Simulation summary

- tetragonal cadmium tin oxide (CdSnO$_2$) (space group P4/nmm), P = 6 GPa: DFT (r2SCAN) lattice parameter a 4.018 Å, length of lattice vector c 9.047 Å, ρ$_{calc}$ 5.982 g/cm3, mean nearest-neighbour (NN) spacing 2.204 Å, smallest first-neighbour distance of tin 2.252 Å, longest Sn–neighbour distance in the first coordination sphere 2.252 Å
- Sr2ZrTiO6 (space group I4/m): rigid-ion Morse (force field) atomic volume 13.1 Å^3/atom
- tetragonal cesium copper selenide (CsCu$_4$Se$_3$) (space group P4/mmm): DFT (r2SCAN) E$_f$ -0.47 eV/atom
- Ba3HfTi2O9 (space group Amm2): optB88-vdW (remark: doubtful) orientationally averaged effective hole mass (harmonic average) 1.408 m0
- orthorhombic hafnium zirconium oxide (Hf$_3$ZrO$_8$) (space group Amm2), uniaxial [001] strain of +3%: GW (G0W0@PBE) calculated smallest direct gap 6.156 eV
- tetragonal La$_3$N$_3$O$_4$Ta$_2$ (space group I-4m2), uniaxial [110] strain of -1.5%: DFT (r2SCAN) calculated E$_g$ 0.00 eV
- monoclinic cesium rubidium chromium oxide (Cs$_3$RbCr$_2$O$_5$) (space group Cm): DFT (r2SCAN) net spin moment 0.55 μB/atom
- monoclinic Pb$_2$S$_3$Se$_3$Sn$_4$ (space group Pm): DFT (PBE) lattice parameter a 7.352 Å, b 4.238 Å, length of lattice vector c 10.51 Å, ρ$_{calc}$ 6.198 g/cm3, mean nearest-neighbour (NN) spacing 2.881 Å, interaxial angle β in the conventional cell 90.13 °
- orthorhombic Fe$_2$PtNi intermetallic (space group Pmmm): WC mean density of states in a window of roughly ±0.2 eV centred on E$_F$ 0.626 states/eV per atom, mean magnitude of the group velocity on the Fermi surface 4.120 10⁵ m/s, spin polarization near E$_F$ -37.85 %, maximum local spin moment 2.647 μB
- FePtNi6 (space group P4/mmm): MACE-MPA-0 (machine-learned potential) C$_{44}$ 126.1 GPa
- α-O$_3$W (space group P4/ncc): DFT (PBEsol) relative total energy (P21/c phase taken as zero) 2.58 meV/atom
- tetragonal vanadium titanium molybdenum silicide (VTi$_2$MoSi$_8$) (space group P4/mmm): DFT (LDA) atomic volume 13.2 Å^3/atom
- Na2SrGeS4 (space group I-42m), -3% uniaxial strain along [001]: DFT (r2SCAN) calculated E$_g$ 3.02 eV; vs observed: unstrained Na2SrGeS4 (trigonal): band gap = 3.8 eV
- monoclinic AsBa$_2$LaO$_6$ (space group C2/m), constrained to the Ba$_2$LaSbO$_6$ lattice: hybrid DFT (HSE06) calculated E$_g$ 4.73 eV
- trigonal Hf$_3$V$_2$ intermetallic (space group P3m1), constrained to the Hf$_3$Ta$_2$ lattice: DFT (PBEsol) mean density of states in a window of roughly ±0.2 eV centred on E$_F$ 1.488 states/eV per atom, spin polarization near E$_F$ 16.76 %, maximum local spin moment 0.985 μB
- monoclinic titanium platinum silicide (TiPt$_7$Si$_8$) (space group Pm): MACE-MPA-0 (machine-learned potential) lowest zone-center optical phonon frequency (negative if imaginary) 38.14 1/cm